crystal & case & theory & remark & result \\
\hline
aqueous-phase Si–N bond cleavage by H2O, aided by F⁻, in the SiN_x model cluster Si(NH2)2(OH)-NHSiH3 & explicit solvation by 3 further H2O, 1 mol dm⁻³ etchant, by an associative mechanism & ωB97M-V/SMD//B3LYP-D4 & this method missed its lab check; the change with temperature is unreliable; ωB97M-V's Si-N barriers are far below those from measured etch rates & maximum Gibbs energy rise from the reactants or any minimum to a later transition state at 80 °C 87.3 kJ/mol; base-10 logarithm of the per-bond Eyring rate in s⁻¹ at 80 °C and an etchant concentration of 1 mol L⁻¹ -0.1 \\
amorphous SiO2 surface with 1.4 free OH/nm² & etch step (*O)3SiF + HF(g) + H2O(g) → (*O)2SiF2 + *OH + H2O(g) (HF breaking the Si-O back bond, with H2O as the proton's relay), at the Si atom initially bonded to one F (1.58 Å) and three O (1.62, 1.64, 1.66 Å), 1.66 Å bond cleaved, 1.45 nm² surface cell & HSE06-D3(BJ)//r2SCAN+rVV10 with a ωB97M-V cluster correction & not checked against measurements; a lower adsorbed state, with the proton already passed, may exist; one patch of a glass that a learned potential made; one site of one small amorphous model; the surface is metastable, as it has a lower form & total adsorption energy of the two co-adsorbed reactants (negative for exothermic adsorption) -1.01 eV \\